Calculated properties

When rhombohedral Y4C2Te(11-20) (R-3m, No. 166) (9.2 Å film) is calculated with DFT (PBEsol), the near-Fermi-level density of states (DOS, window half-width ≈ 0.2 eV) is 0.541 states/eV per atom. We ran r²SCAN+D4 on tetragonal Zn4Cu2Mg (I4/mmm, No. 139) and found that its near-Fermi-level density of states (DOS, window half-width ≈ 0.2 eV) is 0.293 states/eV per atom. We ran r2SCAN meta-GGA on tetragonal VTa8(100) (I4/mmm, No. 139) (9.7 Å film) and found that its near-Fermi-level density of states (DOS, window half-width ≈ 0.2 eV) is 0.823 states/eV per atom. We ran HSE06 hybrid DFT on tetragonal AlCo2Si(110) (P4/mmm, No. 123) (7.6 Å film) and found that its near-Fermi-level density of states (DOS, window half-width ≈ 0.2 eV) is 0.366 states/eV per atom. When the (001) surface of Ti3Ta2C4 (C2/m) (19.6 Å film) is calculated with vdW-DF-C09, the near-Fermi-level density of states (DOS, window half-width ≈ 0.2 eV) is 0.462 states/eV per atom. We ran vdW-DF2 on tetragonal dicobalt boride(100) (I4/mcm, No. 140) (9.8 Å film) and found that its near-Fermi-level density of states (DOS, window half-width ≈ 0.2 eV) is 1.188 states/eV per atom, its electron spin polarization in an energy window around EF is -56.99 % and its maximum local spin moment is 1.361 Bohr magnetons. We ran DFT-LDA on trigonal AlZnAu2Mg(11-20) (P3m1, No. 156) (6.7 Å film) (remark: doubtful) and found that its near-Fermi-level density of states (DOS, window half-width ≈ 0.2 eV) is 0.291 states/eV per atom. We ran HISS on Pt2PdGe4 (R-3m) and found that its near-Fermi-level density of states (DOS, window half-width ≈ 0.2 eV) is 0.269 states/eV per atom. When a 2D sheet of monoclinic technetium(III) chloride (C2/m, No. 12) (2 layers) is calculated with r²SCAN+D3(BJ), the near-Fermi-level density of states (DOS, window half-width ≈ 0.2 eV) is 0.790 states/eV per atom. We ran r²SCAN+D3(BJ)+SOC on Fr3As (P63/mmc) and found that its near-Fermi-level density of states (DOS, window half-width ≈ 0.2 eV) is 0.583 states/eV per atom. We ran optB88-vdW on a 2D sheet of hexagonal ditungsten trinitride (3 layers) and found that its near-Fermi-level density of states (DOS, window half-width ≈ 0.2 eV) is 0.399 states/eV per atom. We ran r²SCAN+SOC on tetragonal MnTa2(001) (I4/mmm, No. 139) (4.8 Å film) and found that its near-Fermi-level density of states (DOS, window half-width ≈ 0.2 eV) is 1.055 states/eV per atom, its maximum local spin moment is 0.971 Bohr magnetons and its magnitude of the largest atomic orbital magnetic moment is 0.012 Bohr magnetons. When a slab model of the (100) surface of Ru5Nb3Ti2 (about 13 Å thick ({211} on the underlying cubic axes), with Al for the outermost Ru) is calculated with HSE06 hybrid DFT, the near-Fermi-level density of states (DOS, window half-width ≈ 0.2 eV) is 0.403 states/eV per atom. We ran r2SCAN meta-GGA on hexagonal In2ZnIr(11-20) (P63/mmc, No. 194) (11.1 Å film) and found that its near-Fermi-level density of states (DOS, window half-width ≈ 0.2 eV) is 0.358 states/eV per atom. We ran DFT (PBEsol) on tetragonal Pt3Fe2Mo(110) (P4/mmm, No. 123) (5.7 Å film) and found that its near-Fermi-level density of states (DOS, window half-width ≈ 0.2 eV) is 1.010 states/eV per atom, its electron spin polarization in an energy window around EF is -37.01 % and its maximum local spin moment is 3.165 Bohr magnetons. When tetragonal TiZr2HfN4(110) (P4mm, No. 99) (4.5 Å film) is calculated with r²SCAN+SOC, the near-Fermi-level density of states (DOS, window half-width ≈ 0.2 eV) is 0.487 states/eV per atom. We ran r2SCAN meta-GGA on hexagonal Sn3NiPt2La3(10-10) (P-62m, No. 189) (13.1 Å film) and found that its near-Fermi-level density of states (DOS, window half-width ≈ 0.2 eV) is 0.487 states/eV per atom. When orthorhombic CuCaO2 (Cmmm, No. 65) is calculated with AM05, the near-Fermi-level density of states (DOS, window half-width ≈ 0.2 eV) is 0.239 states/eV per atom. We ran HSE06 hybrid DFT on tetragonal RuCrNbTa(110) (P4mm, No. 99) (4.4 Å film) and found that its near-Fermi-level density of states (DOS, window half-width ≈ 0.2 eV) is 0.656 states/eV per atom, its electron spin polarization in an energy window around EF is -57.25 % and its maximum local spin moment is 3.033 Bohr magnetons. When orthorhombic Mo3VNb(010) (Cmcm, No. 63) (15.6 Å film) is calculated with HSE06 hybrid DFT, the near-Fermi-level density of states (DOS, window half-width ≈ 0.2 eV) is 0.517 states/eV per atom. When monoclinic Ni2Co3Fe2(100) (C2/m, No. 12) (11.5 Å film) is calculated with DFT (PBEsol), the near-Fermi-level density of states (DOS, window half-width ≈ 0.2 eV) is 0.956 states/eV per atom, the electron spin polarization in an energy window around EF is -65.34 % and the maximum local spin moment is 2.969 Bohr magnetons. We ran HSE12 on a slab model of the (11-20) surface of Al2Y4La (about 8 Å thick (on the ordered crystal's own axes), with Cd for the outermost Al) and found that its near-Fermi-level density of states (DOS, window half-width ≈ 0.2 eV) is 0.719 states/eV per atom. We ran r2SCAN meta-GGA on tetragonal Ga4Ir5Nb (P4/mmm, No. 123) and found that its near-Fermi-level density of states (DOS, window half-width ≈ 0.2 eV) is 0.258 states/eV per atom. We ran DFT (PBEsol) on a slab model of the (100) surface of InAg5Sr (about 7 Å thick) and found that its near-Fermi-level density of states (DOS, window half-width ≈ 0.2 eV) is 0.363 states/eV per atom. When Fe3C-type Pt3Si(001) (5.5 Å film) is calculated with HSE06 hybrid DFT, the near-Fermi-level density of states (DOS, window half-width ≈ 0.2 eV) is 0.493 states/eV per atom. When tetragonal Al5NiFe4 (P4/mmm, No. 123) is calculated with HSE06 hybrid DFT, the near-Fermi-level density of states (DOS, window half-width ≈ 0.2 eV) is 0.273 states/eV per atom, the electron spin polarization in an energy window around EF is -25.24 % and the maximum local spin moment is 2.468 Bohr magnetons. When a 2D sheet of monoclinic ReTa2S5Se (Cm, No. 8) (2 layers) is calculated with r²SCAN+D3(BJ), the near-Fermi-level density of states (DOS, window half-width ≈ 0.2 eV) is 0.381 states/eV per atom. When HfTaC2 (P4/nmm) is calculated with HSE06 hybrid DFT, the near-Fermi-level density of states (DOS, window half-width ≈ 0.2 eV) is 0.217 states/eV per atom. When the (100) surface of Sc3AsTe (P21/m) (12.8 Å film) is calculated with HSE06 hybrid DFT, the near-Fermi-level density of states (DOS, window half-width ≈ 0.2 eV) is 0.562 states/eV per atom. When the (10-10) surface of Mg3La3Ir2Au (P-62m) (19.6 Å film) is calculated with r²SCAN+SOC, the near-Fermi-level density of states (DOS, window half-width ≈ 0.2 eV) is 0.628 states/eV per atom. When orthorhombic GaTi2Si3(010) (Amm2, No. 38) (5.3 Å film) is calculated with DFT (PBEsol), the near-Fermi-level density of states (DOS, window half-width ≈ 0.2 eV) is 1.025 states/eV per atom. When rhombohedral AgV3S6 (R-3, No. 148) is calculated with HSE06 hybrid DFT, the near-Fermi-level density of states (DOS, window half-width ≈ 0.2 eV) is 0.421 states/eV per atom.